Calculated properties

Within DFT-HSE06, Mg on In's site with added H near the interface of amorphous HfO2 on amorphous In2O3 (3.0 Å into the amorphous In2O3 from interface 1) (remark: one site in one model; a metastable level; the glass itself may hold the carrier; this method missed its lab check) is found to have a transition level above valence band of amorphous In2O3 (+1/0) of 0.89 eV.
An O atom (neighbours Ga at 1.83 Å (which has 3 O), Zn at 1.95 Å (4 O), In at 2.16 Å (5 O); 3.12 Å from the defect) at an O vacancy (charge +1; the missing O was bonded to 2 Ga and 1 Zn; nearest metals Ga at 1.9 Å, Zn at 2.0 Å, Ga at 2.2 Å, Ga at 3.7 Å and Zn at 3.9 Å) in amorphous In-Ga-Zn oxide (In:Ga:Zn = 1:3:2) was studied in HSE06 on r2SCAN geometries (remark: a learned potential made the glass; this form is never the stable one in HSE06), where its net s spin on the atom (in its PAW sphere) equals 0.004 electrons and its net p spin on the atom (in its PAW sphere) equals 0.057 electrons.
The reaction H* + H* → H2(g) (recombinative desorption) at two neighbouring rebonded atoms at a step's foot (Ge-H and Ge-H) on hydrogen-terminated Si(001)-2×1 surface with SB steps in the rebonded configuration (4.73 nm² supercell) was studied in rev-vdW-DF2//r2SCAN+rVV10 (remark: r2SCAN+rVV10 missed its lab check on barriers), where its activation barrier equals 1.32 eV and its overall barrier (largest rise from any state to a later one, desorption included) equals 1.50 eV.
Within DFT-r2SCAN, an In atom (neighbours O at 2.11, 2.12, 2.12 and 2.30 Å; nearest metal Ga at 2.88 Å; 3.34 Å from the defect) at an O vacancy holding one H (charge 0; as H on metal; the missing O was bonded to 1 In and 2 Ga; nearest metals Ga at 1.6 Å, Ga at 1.7 Å, In at 2.9 Å, Ga at 3.1 Å and Ga at 3.2 Å) in amorphous In-Ga-O with In:Ga = 1:2 (remark: a learned potential made the glass; this form is never the stable one in HSE06) is found to have a net s spin on the atom (in its PAW sphere) of 0.043 electrons, a net p spin on the atom (in its PAW sphere) of 0.051 electrons and a net d spin on the atom (in its PAW sphere) of 0.017 electrons.
Within DD-PBE0, N_O in amorphous In-Ga-Zn-O (In:Ga:Zn = 2:2:1) (oxygen site, original nearest neighbors: Zn 1.91 Å, In 2.14 Å, In 2.18 Å, In 2.25 Å) (remark: a learned potential made the glass; not checked against measurements, and a related check on crystals missed; a single hole may be bound too weakly; one site in one model) is found to have an effective correlation energy U of 0.36 eV.
Within optB88-vdW//rev-vdW-DF2, the reaction AlH2(N(CH3)3)* → AlH(N(CH3)3)* + H* on Al/Ni-terminated NiAl(110) (remark: this method puts whole depositions too far uphill) is found to have a reaction energy (each species adsorbed separately) of 0.01 eV.
the aqueous conversion of [Sn(HPO4)(OH)2]²⁻ (trigonal pyramidal, singlet, ligand bound by 1 phosphoryl O, protonated at phosphoryl O) to [Sn(PO4)(OH)]²⁻ (trigonal pyramidal, singlet, ligand bound by 2 phosphoryl O) (balanced by liquid water; ligand, in any protonation state: phosphate) was studied in PBE0-D3(BJ)/SMD//B3LYP-D4 with no outer waters (remark: not checked against measurements), where its standard Gibbs energy change at 25 °C equals 8.1 kJ/mol.
the N-loss channel forming NO⁻ in DEA to gaseous N2O (parent molecule: nitrous oxide) was studied in CCSD(T)//ωB97X-D3(BJ) (remark: not checked against measurements), where its thermochemical threshold energy at 0 K equals 4.78 eV.
Within r2SCAN+rVV10, scandium-doped wurtzite AlN (41.7% of cation sites) ((0001) thin film under +1% biaxial strain, one quasirandom Al28Sc20N48 supercell) (remark: this method missed its lab check; functionals disagree widely) is found to have an electromechanical coupling kt² of 36.9 %.
the elementary step HCOOH* + F* → HCOO* + HF* on Ir(211) was studied in harmonic transition-state theory on RPBE//rev-vdW-DF2 (remark: a lower minimum lies just before the saddle; the saddle is mainly another motion than the bond's breaking), where its log10 of the forward rate constant in s⁻¹ (200 °C, per site at unit coverages) equals 11.3, its log10 of the forward rate constant in s⁻¹ (300 °C, per site at unit coverages) equals 11.4 and its log10 of the forward rate constant in s⁻¹ (400 °C, per site at unit coverages) equals 11.6.
Within optB88-vdW//r2SCAN+rVV10, the reaction Hf(NMe2)4 → Hf(NMe2)3* + NMe2* (Hf(NMe2)4 = tetrakis(dimethylamido)hafnium) at a full inhibitor layer of ethanol (bound by EtOH → C2H5O* + ½ H2; 5.7 per nm²) on clean Ru(0001) (surface cell area 1.57 nm²) (remark: not checked against measurements; from a constrained structure, not a true saddle; the inhibitors move aside, over an unknown barrier) is found to have a transition-state energy (relative to the separated reactants) of 2.09 eV, an activation barrier (from the adsorbed state) of 2.91 eV and a shift of the transition-state energy by the inhibitor (inhibited less uninhibited surface, each at its best site) of 4.65 eV.
the third transition state in the aqueous cleavage of the Ge-H bond of GeH(SiH3)F-H (a cluster model of SiGe) by OH⁻ (3 further explicit waters, etchant at 1 mol/L, associative path; at this point: H transfer) was studied in B3LYP-D4/C-PCM, where its Ge-H distance (bond to the leaving group) equals 3.344 Å and its magnitude of the imaginary frequency equals 1044 cm-1.
Within harmonic transition-state theory on RPBE//rev-vdW-DF2, the reaction Al(N(CH3)2)3* + Ti(CH3)Cl3* → Al(N(CH3)2)3Cl* + Ti(CH3)Cl2* on Al-terminated γ-TiAl(110) is found to have a log10 of the forward rate constant in s⁻¹ (200 °C, per site at unit coverages) of 0.3, a log10 of the forward rate constant in s⁻¹ (300 °C, per site at unit coverages) of 2.5 and a log10 of the forward rate constant in s⁻¹ (400 °C, per site at unit coverages) of 4.2.
Within DFT-HSE06, ZrO2:Si (P21/c monoclinic, Si on 6.25% of cation sites) with the dopants filling neighbouring cation layers in turn, the layers normal to the b axis of the polar phase (Zr30Si2O64 supercell, zero stress) (remark: not checked against measurements) is found to have a calculated band gap (counting any defect levels) of 5.47 eV.
Within r2SCAN ΔSCF, a Zn atom (neighbours O at 1.88, 1.88 and 1.97 Å; nearest metal Zn at 2.84 Å; 2.76 Å from the defect) at an O vacancy (charge +2; the missing O was bonded to 1 In and 3 Zn; nearest metals In at 2.1 Å, Zn at 2.3 Å, Zn at 2.5 Å, Zn at 2.8 Å and Ga at 3.4 Å) in amorphous phase of In-Ga-Zn-O with 1:1:2 cation stoichiometry (remark: not checked against measurements; a learned potential made the glass; without the cell's charged background, about 0.2 eV higher per unit of positive charge) is found to have a core-level Zn 2p binding-energy shift (relative to its element's mean in the defect-free film) of 0.66 eV.
Within HSE06 on r2SCAN+rVV10 geometries, Mg-doped polar orthorhombic HfO2 (Pca2₁) with Mg on 3.12% of cation sites and charge-compensating vacancies on 1.56% of O sites (epitaxially strained to the (111) plane of the polar phase at +1% biaxial strain, in its own lowest-energy orientation, single Hf31MgO63 SQS) (remark: not checked against measurements) is found to have an energy relative to the polar Pca21 film of 0.0 meV per formula unit.
The reaction SiH4(g) + H* → SiH3* + H2(g) (exchange with a surface group; the molecule's H atom bonds to the surface group's H atom, and the rest of the molecule stays on the surface) at a surface N atom on hydrogen-covered AlN(000-1) (0.75 ML H coverage, 1.00 nm² surface cell) was studied in ωB97M-V//r2SCAN+rVV10 (remark: not checked against measurements), where its adsorption energy before reaction (negative if bound) equals -0.43 eV, its reaction energy (from the separated reactants to the separated products) equals -0.33 eV, its reaction energy (from the separated reactants to the adsorbed products, before desorption) equals -0.45 eV and its desorption energy of the gaseous product equals 0.12 eV.
Within DFT-HSE06, an adatom of H on free-standing monolayer SnO (remark: such sites, shapes and spins missed their lab check) is found to have a net spin moment (charge +1) of 0.0 μB, a distance from the H atom to its nearest neighbour, O (charge +1) of 0.96 Å, a Bader charge of the H atom (charge +1) of 0.56 e, a net spin moment (charge 0) of 1 μB, a distance from the H atom to its nearest neighbour, O (charge 0) of 0.96 Å and a height of the H atom above the sheet's outer atomic plane (charge 0) of 1.57 Å.
Within r2SCAN+rVV10, the tetragonal P42/nmc phase of HfO2 with Gd (12.5% of cation sites) and Ce (6.25% of cation sites), charge-balanced by vacancies on 3.12% of the O sublattice (zero pressure, one Hf26Gd4Ce2O62 SQS) (remark: this method missed its lab check; the tetragonal cell is distorted, and is tetragonal only on average) is found to have a mean static permittivity (at fixed strain) of 28.0, a lowest principal static permittivity (at fixed strain) of 26.4, a middle principal static permittivity (at fixed strain) of 27.7 and a highest principal static permittivity (at fixed strain) of 30.0.
An O atom (bonded to 3 In and 1 Zn; 2.85 Å from the defect) at an O vacancy (charge 0; the missing O was bonded to 3 In; nearest metals In at 1.4 Å, In at 2.1 Å, In at 2.4 Å, In at 3.3 Å and In at 3.3 Å) in amorphous In-Zn-O with In:Zn = 2:1 was studied in LAK on r2SCAN geometries (remark: such values missed their lab check; a learned potential made the glass), where its quadrupole coupling C_Q of ¹⁷O equals 2.13 MHz.
Within HSE06 ΔSCF on r2SCAN+rVV10 geometries, a Cl atom (bonded to B, and to Zn of the surface) of intact adsorbed BCl3 on bare amorphous InGaZnO4 (coverage 0.86 per nm²) (remark: its lab check passed, but had no case like this; one small patch, and a learned potential made the glass; partly dissociated, with a bond stretched by over 18%; at best metastable, as a reacted form is lower) is found to have a core-level Cl 2p3/2 binding energy (from the vacuum level of the adsorbate-free surface, calibrated to one measured line) of 205.20 eV.
Within ωB97M-V//ωB97X-D3(BJ), gaseous In(NHMe) (name: (methylamido)indium) (remark: more diffuse functions might bind the anion more) is found to have a In 5p share of the extra electron's orbital in the relaxed anion of 98 % and a root-mean-square radius of the extra electron's orbital in the relaxed anion of 3.1 Å.
Within rev-vdW-DF2, the reaction Al(N(CH3)2)Cl* → AlCl* + N(CH3)2* on Al-terminated Al3Ta(110) is found to have a Al-N distance in the transition state (breaking bond) of 2.92 Å, a magnitude of the transition state's imaginary frequency (rigid slab) of 186 cm-1, a net Bader charge on the adsorbate in the transition state of -0.79 e and a zero-point correction to the forward barrier of -0.04 eV.
InP (F-43m) with Si replacing 3.7% of the P atoms (7.3×10²⁰ cm⁻³) (ordered neutral dopants, r2SCAN+rVV10 lattice parameters of the pristine host, spin-orbit coupling neglected) was studied in LAK on r2SCAN geometries (remark: not checked against measurements), where its number of free holes per dopant equals 1.
Within r2SCAN ΔSCF on HSE06 geometries, an O atom (bonded to 1 H at 0.98 Å, 1 Zn at 1.95 Å and 1 In at 2.16 Å; bonded to the added H; 4.1 Å into the amorphous In3GaZn2O8 from the interface) at an O vacancy with added 2 H (charge +2; 6.0 Å into the amorphous In3GaZn2O8 from the interface) in a stack of all-amorphous Al2O3-on-In3GaZn2O8 stack (remark: atoms' shifts narrowly missed their lab check; one small model of the interface; includes a wider rearrangement of the stack; the passivant doesn't stay bonded at the defect) is found to have a core-level O 1s binding-energy shift (relative to the mean line inside the amorphous In3GaZn2O8 without the defect) of 1.90 eV.
Within r2SCAN+rVV10, a 5-atom Cu cluster on bare TiN(100) (lowest heaped or upright form) is found to have a shortest Cu-Cu distance within the cluster of 2.33 Å, a shortest distance to a surface N atom of 1.95 Å, a net Bader charge on the cluster of -0.27 e, a net Hirshfeld spin moment on the cluster of 0.0 μB and an adhesion energy against the free cluster frozen in this shape (positive if bound) of 6.32 eV.
Within r2SCAN + Boltzmann transport, Ga2LiRh [Fm-3m] (remark: this method missed its lab check) is found to have a phonon-limited resistivity at 295 K of 16.5 μΩ cm, a phonon-limited resistivity at 373 K of 21.1 μΩ cm and a phonon-limited resistivity at 673 K of 38.3 μΩ cm.
gaseous Si(vinyl)Cl2⁻ (singlet, anion of: dichloro(vinyl)silicon) was studied in ωB97X-D3(BJ), where its Si-C distance (center to ligand) equals 1.915 Å, its Si-Cl distance (center to ligand) equals 2.212 Å, its C-Si-Cl angle equals 95 degrees and its Cl-Si-Cl angle equals 97 degrees.
B2Ir5Mg2Zn [P4/mbm] (relaxed using the r2SCAN functional) was studied in LAK, where its product ρλ of resistivity and mean free path (constant mean free path, along a) equals 19.9 ×10⁻¹⁶ Ω m², its product ρλ of resistivity and mean free path (constant mean free path, along c) equals 7.16 ×10⁻¹⁶ Ω m² and its product ρλ of resistivity and mean free path (constant mean free path, from the conductivity's mean over directions) equals 12.5 ×10⁻¹⁶ Ω m².
C at the coincidence interface of Al(111) with Al2-terminated α-Al2O3(0001) (area per solute 0.83 nm², supercell with 3:1 surface cells, rotation angle 30°, in-plane strains in Al2O3 of 2.8% and 2.8%) was studied in DFT-r2SCAN (remark: not checked against measurements; an idealized interface, with no sites tried inside the Al2O3; the interface's composition is only metastable; a lower, rearranged form isn't counted; the fracture surfaces are metastable; the conductor would break within itself first), where its free-surface segregation energy from an interstitial site in bulk Al (negative if bound) (solute on the Al fracture surface) equals -0.26 eV.
Bi on Si's site next to interstitial F in diamond cubic Si [Fd-3m] (charge 0, atom: F with 1 Si at 1.73 Å, part of the defect) was studied in HSE06 ΔSCF on r2SCAN geometries (remark: such values missed their lab check, which had only other elements; one k-point can split like atoms by about 0.3 eV), where its core-level F 1s binding-energy shift (relative to interstitial F at charge +1) equals -3.34 eV.
the transition state of the gas-phase reaction Ru(chd)(CO)2 + HOSiH2OSiH2OH → RuH(OSiH2OSiH2OH)(chd)(CO)2 (singlet path; second reactant: a molecular model of a pair of neighbouring silanols; surface modeled: silica; chd: 1,3-cyclohexadiene) was studied in ωB97X-D3(BJ), where its H-O distance (breaking bond) equals 1.45 Å, its H-O Mayer bond order (breaking bond) equals 0.23, its Ru-H distance (forming bond) equals 1.61 Å, its Ru-H Mayer bond order (forming bond) equals 0.59, its Ru-O distance (forming bond) equals 2.19 Å and its Ru-O Mayer bond order (forming bond) equals 0.41.